Calculations on a surface W atom (bonded to 10 W, and to Cl of the adsorbate; level with the adsorbate-free surface's top heavy atom; one of 4 alike) beside the adsorbed product of the step WCl4* → WCl3* + Cl* (earlier: WCl5 dissociates at its bond to Cl) on W(110) (clean surface) (surface concentration Γ = 0.88 nm⁻²) with RPBE ΔSCF on r²SCAN+rVV10 geometries (remark: its lab check passed, but had no case like this; the product may have lower forms) yield a W 4f7/2 core-level binding energy (CLBE, Fermi-level reference, aligned to one measured peak) of 31.22 eV and a XPS chemical shift of W 4f7/2 from the substrate component of -0.17 eV.